Calculated properties

Calculations on gaseous IrO2F2⁻ (singlet, anion of: difluorodioxoiridium) with B2GP-PLYP-D3(BJ)//ωB97X-D3(BJ) yield a triplet energy relative to the singlet (without ZPE) of 0.89 eV. Calculations on gaseous Ta(NtBu)H3 (name: (tert-butylimido)trihydridotantalum) with ωB97X-D3(BJ) yield a ZPE of 3.998 eV. Calculations on the 180° domain wall on (010) in polar orthorhombic (Pca21) ZrO2 (with the tetragonal pattern reversed and the polar layers shifted by half a cell, strained across the polar axis by 0% along a and +3% along b) with HSE06 on r²SCAN+rVV10 geometries (remark: not checked against measurements; the cell's two walls differ) yield a domain wall energy of 265.1 mJ/m² and an areal energy barrier for the whole domain wall to move by one step, oxygen not leaving its cation tetrahedron of 209.9 mJ/m². Calculations on the Al vacancy on Al/Ru-terminated Os2Al3-type Ru2Al3(103) (ideal cut, lowest-energy termination) with DFT (PBEsol) (remark: not checked against measurements; uses lower magnetic states in which it wasn't relaxed) yield an effective formation energy for the stoichiometric composition of the bulk at 300 °C, relative to that bulk of 0.89 eV.